RPBE run on nickel diffusion along the CSL heterointerface of Rh(111) and β-phase Si3N4(0001), 25:3 coincidence cell, rotation angle 30°, Si3N4 strained by 2% and 2% (remark: the same calculation in r2SCAN missed its lab check; an idealized interface) finished: relative energy of substitutional Ni, referenced to the most stable Ni state there = 0.00 eV, energy of the Ni–vacancy pair on the Rh lattice sites above the Ni ground-state configuration there = 0.71 eV, relative energy of the Ni interstitial or interstitialcy, referenced to the most stable Ni state there = 0.79 eV